Calculated properties

HSE06+D3 gives chalcopyrite copper gallium telluride in I-42d a calculated band gap of 1.6 eV. In experiments on it, the band gap is 1.23 eV (chalcopyrite).
r2SCAN+rVV10 predicts that Ba₄In₈AsP₇ in P3m1 has a density of 5.22 g/cm³, an energy above competing phases of 8 meV/atom and a cohesive energy of 3.66 eV/atom.